- hydroxylated β-Ga2O3(010), with 5.8 terminal OH and 5.8 bridging OH per nm², surface Ga atom (bonded to 4 O, and to F of the adsorbate; 1.8 Å below the adsorbate-free surface's top heavy atom) beside intact adsorbed MoF6, coverage 0.73 per nm²: HSE06 ΔSCF on r2SCAN+rVV10 geometries (remark: its lab check passed, but had no case like this; at best metastable, as a reacted form is lower; a bond of the surface opens) ΔBE(Ga 2p3/2) vs. the substrate peak 0.50 eV